## ZrNb2MoS8 [P3m1]
r2SCAN+D3(BJ) results
formation energy: -1.3 eV/atom

## NiPdSn2 [P4/mmm]
vdW-DF-cx results
density of states within about 0.2 eV of the Fermi level: 0.517 states/eV per atom
mean Fermi velocity: 6.281 10⁵ m/s

## Al5N3P2 [R3m]
HISS results
remark: doubtful
calculated band gap: 0.5 eV

## S5SeSn2Zr [P3m1], -0.8% biaxial strain in the (0001) plane
sX-LDA results
calculated band gap: 1.0 eV

## Al2As2GaIn3P4 [Cm]
DFT-r2SCAN results
volume: 24 Å³/atom

## Cs2I2KNaO [Immm], +2.4% biaxial strain in the (001) plane
DFT-PBEsol results
mean electronic relative permittivity: 3.219
long-wavelength refractive index (mean over directions): 1.794

## Al3Cd2Sr [P6/mmm]
DFT-PBEsol results
calculated band gap: 0.0 eV

## InZnZr2 [Cmmm]
MS0 results
volume: 20 Å³/atom

## Zr2Ag3 [P4/nmm], -2% biaxial strain in the (100) plane
DFT-HSE06 results
volume: 19 Å³/atom

## Hf2HgPt2Zn [C2/m]
DFT-PBEsol results
elastic Debye temperature: 253.3 K

## MoN5W4 [P-6m2]
DFT-r2SCAN results
volume: 10 Å³/atom

## LaPdSi [P-6m2], -2.4% uniaxial strain along [1-100]
DFT-HSE06 results
density of states within about 0.2 eV of the Fermi level: 0.504 states/eV per atom
mean Fermi velocity: 5.560 10⁵ m/s
energy relative to the unstrained cell: 3.447 meV/atom
uniaxial stress, positive in tension: -1.804 GPa

## Ca2ISb [R-3m]
DFT-r2SCAN results
density: 3.894 g/cm³
mean distance to the nearest neighbour: 3.189 Å
lattice constant a: 4.634 Å
lattice constant c: 22.62 Å
mean distance from the Ca site to its 6 nearest neighbours: 3.284 Å

## Ba2O6SSr [Fm-3m]
TASK results
remark: doubtful
hole mass (harmonic mean over directions): 2.691 m_e

## SSe2 [C2], +2.4% biaxial strain in the (010) plane
rev-vdW-DF2 results
energy relative to the unstrained cell: 5.295 meV/atom
mean in-plane stress, positive in tension: 1.432 GPa

## NiAs-type PtSn [P6_3/mmc], -0.8% biaxial strain in the (11-20) plane
WC results
density of states within about 0.2 eV of the Fermi level: 0.373 states/eV per atom
mean Fermi velocity: 9.734 10⁵ m/s
energy relative to the unstrained cell: 1.312 meV/atom
mean in-plane stress, positive in tension: -1.334 GPa

## AlAs3Ga3Sb [Pmm2]
GFN1-xTB (tight binding) results
bulk modulus: 59 GPa

## C4NbTaV2 [P2/m]
DFT-r2SCAN results
mean distance from the V site to its 6 nearest neighbours: 2.124 Å

## Ag4Ba3Se6Sr [Cm]
SevenNet-0 (machine-learned potential) results
bulk modulus: 38 GPa

## AlNPSb [P222_1]
DFT-PBEsol results
density of states within about 0.2 eV of the Fermi level: 0.149 states/eV per atom

## KSe4TeTl [Cm], +0.8% biaxial strain in the (001) plane
DFT-r2SCAN results
energy relative to the unstrained cell: 0.474 meV/atom
mean in-plane stress, positive in tension: 0.302 GPa

## Cd4Se5TeZn2 [P3m1], at 1.5 GPa
DFT-r2SCAN results
change in volume: -2.703 %

## Cs2Na3LiAsP [Pm]
r2SCANh results
calculated smallest direct gap: 1.196 eV

## Ag2BiIn [Pmmn]
DFT-PBEsol results
density: 9.780 g/cm³
lattice constant a: 3.734 Å
lattice constant c: 8.625 Å
mean distance from the Ag site to its 8 nearest neighbours: 2.909 Å